Computed values

- m-hafnium dioxide, C–C defect pair (C_O–C_O), charge +1, spin 1/2, on the O site with 3 Hf at a mean 2.08 Å and the O site with 3 Hf at a mean 2.08 Å, about C1 symmetry, nucleus: C with 1 C at 1.30 Å and 3 Hf at 2.22 to 2.67 Å, part of the defect, 1.3 Å from the atom with the most spin: HSE06 A(¹³C) principal value (smallest in magnitude) -15.9 MHz, middle principal component of the carbon-13 HFC tensor (ordered by magnitude) -18.9 MHz, largest-magnitude principal component of the carbon-13 HFC tensor 55.6 MHz, core-polarization correction to the ¹³C Fermi-contact hyperfine coupling -25.3 MHz
- InGaZnO4 with an amorphous structure, H atom (of a hydroxyl; nearest O at 0.983 and 1.71 Å; its O has Ga at 1.92 Å (which has 5 O), Zn at 1.98 Å (5 O)) at interstitial H (charge -1; as a hydroxyl; nearest metals Ga at 2.4 Å, Ga at 2.4 Å, Zn at 2.6 Å, Zn at 3.1 Å and Zn at 3.1 Å): r²SCAN (remark: such values missed their lab check, which had only other elements; a learned potential made the glass; metals trap two of the electrons, and in HSE06 such forms are almost never as stable as charge +1; includes a lasting rearrangement of the glass) ²H C_Q 0.229 MHz, EFG asymmetry parameter η 0.07